{"formula": "sinoite (disilicon dinitride oxide)", "case": "pair made of a fluorine dopant on an oxygen site and an aluminum dopant on a silicon site (F_O–Al_Si)", "xc": "DFT (r2SCAN)", "energy of the lowest-lying structure found with net charge 0 and pair distance 3.34 Å, referenced to the closest pair [eV]": 0.84, "energy of the lowest-lying structure found with net charge 0 and pair distance 3.69 Å, referenced to the closest pair [eV]": 0.84, "energy of the lowest-lying structure found with net charge 0 and pair distance 3.76 Å, referenced to the closest pair [eV]": 0.88, "energy of the lowest-lying structure found with net charge 0 and pair distance 4.0 Å, referenced to the closest pair [eV]": 0.89}
{"formula": "wurtzite gallium mononitride", "case": "interstitial nickel diffusion, net charge 0", "xc": "hybrid DFT (HSE06)", "remark": "this method missed its lab check", "migration energy within the (0 0 1) plane [eV]": 0.88}
{"formula": "monoclinic La₄Al₂O₉", "sg": "P2₁/c", "case": "vacant aluminum site (Vac_Al), site 4e at 0.15 0.19 0.62, in the growth that favours it most", "xc": "r2SCAN with HSE06 band edges", "formation energy in the +3 charge state with the Fermi level at the valence band maximum [eV]": -0.04, "formation energy in the +2 charge state with the Fermi level at the valence band maximum [eV]": 0.95, "formation energy in the +1 charge state with the Fermi level at the valence band maximum [eV]": 2.34, "formation energy in the 0 charge state with the Fermi level at the valence band maximum [eV]": 4.01, "formation energy in the -1 charge state with the Fermi level at the valence band maximum [eV]": 6.01, "formation energy in the -2 charge state with the Fermi level at the valence band maximum [eV]": 8.56}
{"formula": "(110)-oriented MgAgAs-type ErPtSb surface", "case": "terminated by ErPtSb over ErPtSb", "xc": "DFT (r2SCAN)", "remark": "4f levels left out", "directionally averaged tensile surface stress [N/m]": 1.3}
{"formula": "(100)-oriented orthorhombic Bi₂W₂O₉ surface", "sg": "Pbcn", "case": "terminated by half a plane of O over O and W", "xc": "DFT (r2SCAN)", "surface relaxation Δz of the outer O atoms (relative to the slab center, outward positive) [Å]": 0.13}
{"formula": "(110)-oriented B1 scandium monophosphide surface", "case": "terminated by half a plane of ScP over ScP", "xc": "DFT (r2SCAN)", "surface relaxation Δz of the outer Sc atoms (relative to the slab center, outward positive) [Å]": -0.25, "surface relaxation Δz of the outer P atoms (relative to the slab center, outward positive) [Å]": 0.00}
{"formula": "monoclinic Ag₂Ti₄O₉", "sg": "C2/m", "case": "strontium dopant on a silver site (Sr_Ag), site 4i at 0.06 0 0.16, in equilibrium with the phases into which the crystal would decompose", "xc": "r2SCAN with HSE06 band edges", "remark": "further charges may be stable", "formation energy in the +1 charge state with the Fermi level at the valence band maximum [eV]": -1.04, "formation energy in the 0 charge state with the Fermi level at the valence band maximum [eV]": 1.70}
{"formula": "(001)-oriented orthorhombic TiSn₃O₈ surface", "sg": "Immm", "case": "terminated by 2 O over TiSn₃O₄, from the bulk band edges", "xc": "hybrid DFT (HSE06)", "conduction band minimum below the vacuum level [eV]": 4.8}
{"formula": "rhombohedral Y₃N₂", "sg": "R-3m", "xc": "r2SCAN+rVV10", "exfoliation energy (E_exf) [meV Å⁻²]": 145.7, "E_exfol/atom [meV/atom]": 306, "density of states D(EF) of the free-standing layer [per eV per atom]": 0.35, "monolayer WF [eV]": 3.60, "out-of-plane distance between a layer's outermost nuclei [Å]": 5.42}
{"formula": "Bi2S6O21", "sg": "P-1", "case": "(10-1) surface, ending in O over O (out of S2O2), O, O, S2O (out of S2O2) and 2 O, from the bulk band edges", "xc": "hybrid DFT (HSE06)", "valence band maximum below the vacuum level [eV]": 9.7}
{"formula": "(001)-oriented tetragonal SrAuZn₃ surface", "sg": "I4mm", "case": "terminated by half a plane of Zn over Sr", "xc": "DFT (r2SCAN)", "E_vac − EF [eV]": 3.5}
{"formula": "monoclinic Nb6C5", "sg": "C2/m", "case": "dilute Sn solute", "xc": "DFT (r2SCAN)", "remark": "it replaces Nb; with a chemical potential of -1.28 eV for the replaced atom", "solution energy referenced to the solute's elemental chemical potential [eV]": 4.14}
{"formula": "Ge7Si9", "sg": "P1", "case": "(120) surface, ending in Ge4Si4 over Ge3Si5, from the bulk band edges", "xc": "hybrid DFT (HSE06)", "conduction band minimum below the vacuum level [eV]": 4.1}
{"formula": "(110)-oriented tetragonal U₂Co₂In surface", "sg": "P4/mbm", "case": "terminated by half a plane of In over U", "xc": "DFT (r2SCAN)", "surface energy [J/m2]": 1.5}
{"formula": "ErPtAl", "sg": "Pnma", "case": "(001) surface, ending in Er over Pt", "xc": "DFT (r2SCAN)", "surface energy [J/m2]": 1.6}
{"formula": "orthorhombic BaCu₂SnSe₄ (BCTSe)", "sg": "Ama2", "case": "(100) slab, terminated by half a plane of Ba over Se, from the bulk band edges", "xc": "hybrid DFT (HSE06)", "conduction band minimum below the vacuum level [eV]": 2.7}
{"formula": "tetragonal Ba₂HfSe₂S₂", "sg": "I4/mmm", "case": "fluorine dopant on a sulfur site (F_S), in the growth that favours it most", "xc": "r2SCAN+rVV10 with HSE06 band edges", "defect formation energy at mid-gap [eV]": -0.50}
{"formula": "orthorhombic AgBi₂InS₅", "sg": "Cmc2₁", "case": "nitrogen dopant on a sulfur site (N_S), site 4a at 0 0.15 0.92, in the growth that favours it most", "xc": "r2SCAN with HSE06 band edges", "remark": "further charges may be stable", "formation energy in the +1 charge state with the Fermi level at the valence band maximum [eV]": 2.60, "formation energy in the -1 charge state with the Fermi level at the valence band maximum [eV]": 3.44}
{"formula": "(10-11)-oriented hexagonal HoV₆Sn₆ surface", "sg": "P6/mmm", "case": "terminated by 2 Sn over 3 V", "xc": "DFT (r2SCAN)", "directionally averaged tensile surface stress [N/m]": 1.5}
{"formula": "wurtzite zinc monoxide", "sg": "P6₃mc", "case": "yttrium dopant on a zinc site (Y_Zn), in the growth that favours it most", "xc": "r2SCAN with HSE06 band edges", "remark": "further charges may be stable", "defect formation energy at mid-gap [eV]": -0.21}
{"formula": "tetragonal MnPd₁₂Ag₃", "sg": "P4/mmm", "case": "neutral vacant silver site (Vac_Ag), site 2g at 0 0 0.25, Ag-rich", "xc": "DFT (r2SCAN)", "formation energy [eV]": 1.5}
{"formula": "rhombohedral Sb₂Se₃ (antimony(III) selenide)", "sg": "R-3c", "case": "(01-12) slab, terminated by Se over Sb", "xc": "r2SCAN+rVV10", "directionally averaged tensile surface stress [N/m]": 0.2}
{"formula": "triclinic C₁₆H₁₇N₃O₄", "sg": "P-1", "case": "electron self-trapping", "xc": "r2SCAN+rVV10", "EST [eV]": 0.18, "Ec − Et [eV]": 0.50, "energy cost of the lattice distortion [eV]": 0.32}
{"formula": "α-zinc pyrovanadate", "case": "zinc-on-vanadium antisite defect (Zn_V)", "xc": "r2SCAN with HSE06 band edges", "remark": "further charges may be stable", "triple acceptor level (2-/3-) above Ev [eV]": 2.70, "triple acceptor level (2-/3-) below Ec [eV]": 1.33}
{"formula": "Cd2BeO3", "sg": "Cmc21", "case": "interstitial O", "xc": "r2SCAN with HSE06 band edges", "donor level (1+/0) above Ev [eV]": 0.78, "donor level (1+/0) below Ec [eV]": 1.36}
{"formula": "zinc-blende ZnTe", "case": "molybdenum in an interstitial position (Moᵢ)", "xc": "hybrid DFT (HSE06)", "0–0 transition energy for hole capture starting from charge state 0 [eV]": 1.44, "dFC (hole capture, initial charge state 0) [eV]": 0.23, "mean phonon energy ħω for hole capture at q = 0 [meV]": 20, "lower bound on the HR factor for hole capture at charge 0": 11.6, "crossing-point barrier for nonradiative multiphonon hole capture by the center in charge state 0 [eV]": 1.59, "PL peak position for radiative hole capture by the 0 charge state [eV]": 1.21}
{"formula": "triclinic SrZnSn(PO₄)₂", "sg": "P-1", "case": "vacant oxygen site (Vac_O), site 2i at 0.17 0.49 0.39", "xc": "hybrid DFT (HSE06)", "remark": "further charges may be stable", "transition level (2+/0) above Ev [eV]": 1.99, "transition level (2+/0) below Ec [eV]": 2.54}
{"formula": "(001)-oriented monoclinic Ba₂SiSe₄ surface", "sg": "P2₁/m", "case": "terminated by Ba over Se, from the bulk band edges", "xc": "hybrid DFT (HSE06)", "conduction band minimum below the vacuum level [eV]": 1.4}
{"formula": "YScO2Se", "sg": "P21/m", "case": "Se vacancy", "xc": "r2SCAN with HSE06 band edges", "remark": "further charges may be stable", "photoluminescence linewidth at 300 K for recombination of a conduction-band electron with the defect in charge state +2 [eV]": 0.45}
{"formula": "LiNbO3-type magnesium metastannate", "case": "nitrogen dopant on an oxygen site (N_O)", "xc": "r2SCAN with HSE06 band edges", "number of unpaired electrons per defect of charge +3": 0.00, "number of unpaired electrons per defect of charge +2": 1, "number of unpaired electrons per defect of charge +1": 0.00, "number of unpaired electrons per defect of charge 0": 1, "number of unpaired electrons per defect of charge -1": 0.00}
{"formula": "(110)-oriented tetragonal ordered AlAs₀.₅P₀.₅ surface", "sg": "I-42d", "case": "terminated by Al₂AsP over Al₂AsP", "xc": "DFT (r2SCAN)", "depth of empty surface states below the conduction band minimum [eV]": 0.38, "directionally averaged tensile surface stress [N/m]": 0.6}
{"formula": "zinc-blende indium monophosphide", "case": "pair made of a vacant indium site and an oxygen dopant on a phosphorus site (Vac_In–O_P)", "xc": "DFT (r2SCAN)", "remark": "O_P–v_In can rearrange into a lower defect", "metastable donor level (1+/0) above Ev [eV]": -0.13}